Simulation summary

With r²SCAN, we obtain for orthorhombic NNiZr₂ (Cmcm, #63) an atomic volume of 14 Å³ per atom.

With r²SCAN, we obtain for orthorhombic Si₂Y₅ (Pmc2₁, #26) an E_form of -0.6 eV per atom.

With r2SCAN+rVV10, we obtain for InAlSb2 (P-4m2) a net magnetization of 0.0 μB per atom.

Calculations on rhombohedral Co₂Pd₃ (R3̄m, #166) with r²SCAN yield a volumetric mass density of 10.76 g/cm3, a decomposition energy ΔEd (compound minus competing phases) of 74 meV/atom, an atomization energy per atom of 4.30 eV per atom and a density of states at the Fermi level of 0.97 per eV per atom.